First-principles data

## fivefold site of GaF₃(011̄2), reaction Ga* + 3 F* + 3 iPrOH(g) → Ga vacancy + Ga(OiPr)3(g) + 3 HF(g) at a top Ga atom (originally bonded to 5 F), 2.01 nm² surface cell
rev-vdW-DF2//r²SCAN+rVV10 results
remark: r2SCAN+rVV10 missed its lab check on which materials etch
overall reaction energy per atom removed: 4.33 eV

## hydroxylated m-ZrO₂(1̄11) with 4.5 bridging OH/nm², band of the O-H stretch of weakly hydrogen-bonded OH bonded to Zr (one mode per cell) at the reacting site after the step O-HfCl3* + H2O → O-HfCl2(OH)* + HCl (earlier: HfCl4 binds at O-H and loses Cl as HCl), cell area 1.3 nm²
DFT (PBEsol) results
remark: the product may have lower forms
mean length of the stretching bonds: 0.976 Å

## *SiBr₄ → *SiBr₃ + *Br on Mo₅Si₃(110) (Si-terminated)
harmonic transition-state theory on RPBE//rev-vdW-DF2 results
log10 of the backward rate constant in s⁻¹ (300 °C, per site at unit coverages): 1.9
log10 of the reaction probability per collision from the gas (300 °C): -10.7

## wurtzite AlN (P63mc), Hf on Al's site next to Hf on Al's site, charge +1, spin 1/2, about Cs symmetry, nucleus: Al with 4 N at 1.87 to 1.91 Å, 3.08 Å from the atom with the most spin
r²SCAN on HSE06 geometries results
quadrupole coupling eQVzz/h of ²⁷Al: -3.19 MHz
net spin on the atom (in its Voronoi cell): 0.077 electrons

## gas-phase dissociative electron attachment e⁻ + IrCp(vtms)(CO) → Ir(vtms)(CO)⁻ + Cp, vtms: vinyltrimethylsilane
PBE0-D3(BJ)//ωB97X-D3(BJ) results
remark: not checked against measurements
thermochemical threshold energy at 0 K: 2.21 eV

## bilayer of SnSSe (S-Sn-Se from the bottom) on GaSe midway between AbbA BcA and AbbA CaB stacking, site order bottom to top, uppercase = anion, coherently strained layers
optB86b-vdW results
remark: not checked against measurements; sensitive to the choice of valence shells
energy relative to AbbA BcA stacking: 21.56 meV per unit cell
interlayer spacing between the facing atomic planes: 3.173 Å

## a bilayer of HfSSe (S-Hf-Se from the bottom) on ZrS2 in AbC AbC stacking, sites lettered from the bottom, anions in capitals, strained to a common lattice
HSE06-D3(BJ) on r²SCAN+rVV10 geometries results
remark: not checked against measurements
electrostatic potential step (vacuum above minus below): -21.7 mV

## monoclinic (P21/c) Hf0.5Zr0.5O2 with Y on 12.5% of the cation sites and F on 6.25% of the anion sites, stress-free, one quasi-random Hf14Zr14Y4O60F4 cell
HSE06 hybrid DFT results
remark: not checked against measurements
mean optical permittivity: 4.19

## O vacancy near the interface of SiO₂ on relaxed Si₀.₂₅Ge₀.₇₅(001), interface 2, 0.4 Å into Si₀.₂₅Ge₀.₇₅, 2×Si coordination
TASK results
remark: one site in one model; shallow levels aren't counted
stable charge across the gap of Si0.25Ge0.75: 0.00 e

## single Bi adatom at an A step (with a square microfacet) of Ti(0001)
transition-state theory on RPBE with PBEsol's prefactor results
remark: the same calculation in r2SCAN+rVV10 missed its lab check on barriers; the prefactor is assumed, and may be tenfold off
rate per path of descending the step by exchange (25 °C): 1.4e+06 s⁻¹
rate per path of descending the step by exchange (100 °C): 2.1e+07 s⁻¹
rate per path of descending the step by exchange (250 °C): 4.3e+08 s⁻¹
rate per path of descending the step by exchange (400 °C): 2.3e+09 s⁻¹

## gaseous Zr(OMe)4(SMe2), name: (dimethyl sulfide)tetramethoxozirconium
ωB97M-V//ωB97X-D3(BJ) results
change in the cation's energy on relaxing from the neutral's geometry: -1.01 eV

## reaction Ir(MeCp)(chd)* + H* → Ir(chd)* + MeCpH* on Ir(100), MeCpH: 1-methylcyclopentadiene, chd: 1,3-cyclohexadiene
r²SCAN+rVV10//rev-vdW-DF2 results
remark: this method puts whole depositions too far uphill; an adsorbate's ring lies on the surface, and has nearly left its metal
reaction energy (each species adsorbed separately): -0.35 eV